First-principles data

Compound	Symmetry	Functional	Remark	Result
Ti₄Nb₃	R-3m	HSE06	-	V/N 17.4 Å³ per atom
Ta₂VCo₂Cu	C2/m	HSEsol	without LO-TO splitting	highest optical phonon frequency at Γ 364 cm⁻¹
CuGePS	R3m	PET-OMAD-S (machine-learned potential)	-	compression modulus 85 GPa
famatinite-type Cu₃SbSe₄	-	PBEsol+D3	-	D(E) averaged from about 0.2 eV below to about 0.2 eV above EF 0.308 states/eV per atom